crystal	case	functional	calculated smallest direct gap [eV]	experiment
CuAu-ordered Ga2PAs	(001) in-plane biaxial strain of +1.5%	GW (G₀W₀@PBE)	1.616	GaP0.5As0.5 (alloy, F-43m): smallest direct gap = 2.04 eV (polycrystal, 1e+17 carriers per cm³, 300 K, electroreflectance)